Simulation summary

HSEsol gives Hf3Ti7O20 [P2/c] a theoretical minimum vertical gap between the valence and conduction bands of 4.41 eV, a theoretical band gap in the presence of spin-orbit coupling of 4.38 eV, a density ρ of 6.49 g/cc and a decomposition energy (negative if stable) of 19 meV per atom.